Simulation summary

NaAl2As2 (sodium aluminum arsenide) in R-3m, in the unit cell of NaSn2As2 | r²SCAN+rVV10 | density of states within about 0.2 eV of the Fermi energy 0.262 states/eV per atom
R8 germanium in R-3 | DFT (PBE) | density of states within about 0.2 eV of the Fermi energy 0.137 states/eV per atom | Hill-averaged shear modulus GH 38.81 GPa | Young's modulus E in the Hill approximation 94.39 GPa | relative total energy (P63/mmc phase taken as zero) 130.8 meV atom⁻¹ | Poisson's ratio (Voigt–Reuss–Hill average) 0.216 | empirically predicted hardness HV 5.860 GPa [experiment: Ge (Fd-3m): shear modulus 56.46 GPa, Young's modulus 131.6 GPa (isotropic aggregate from single-crystal data), Poisson's ratio 0.28; Ge (diamond, Fd-3m): Knoop hardness 7.85 GPa (298 K)]
Cu-Ni-Sn compound Cu2NiSn in Cmcm, (001) plane strained biaxially by +0.5% | DFT (PBEsol) | density of states within about 0.2 eV of the Fermi energy 0.463 states/eV per atom
Au-Ag-Cu-In compound AuAg2CuIn in R3m | WC | density of states within about 0.2 eV of the Fermi energy 0.292 states/eV per atom
Fe-Co-Pt-Ni compound FeCo2PtNi4 in P4mm | DFT (PBEsol) | density of states within about 0.2 eV of the Fermi energy 0.995 states/eV per atom | spin polarization ratio near the Fermi energy -61.06 % | maximum atom-resolved spin moment 2.752 μB
kappa-Fe3AlC | DFT (PBEsol) | density of states within about 0.2 eV of the Fermi energy 1.015 states/eV per atom | spin polarization ratio near the Fermi energy -49.63 % | maximum atom-resolved spin moment 1.026 μB
AgCuSn in I4mm | DFT (PBEsol) | density of states within about 0.2 eV of the Fermi energy 0.281 states/eV per atom | average vF 10.51 10⁵ m/s
Ge2 Hf1 Si2 Ta1 in C2, in the unit cell of TiTaGe2Si2 | DFT (PBE) | density of states within about 0.2 eV of the Fermi energy 0.249 states/eV per atom
D1a WNi4 | DFT (PBEsol) | density of states within about 0.2 eV of the Fermi energy 0.906 states/eV per atom
TiTaC2 (titanium tantalum carbide) in P4/mmm | DFT-LDA | density of states within about 0.2 eV of the Fermi energy 0.306 states/eV per atom | average vF 6.677 10⁵ m/s
zinc blende tungsten monocarbide | r²SCAN+SOC | density of states within about 0.2 eV of the Fermi energy 0.516 states/eV per atom | average vF 3.987 10⁵ m/s
ordered Ta0.2Nb0.8N in P-6m2, uniaxial strain ∥ [11-20]: +1% | r2SCAN meta-GGA (remark: doubtful) | density of states within about 0.2 eV of the Fermi energy 0.064 states/eV per atom